DFT results

Q: What does rev-vdW-DF2 give for TaMoS4 (space group Amm2)?
A: The V/N is 18.6 Å3/atom.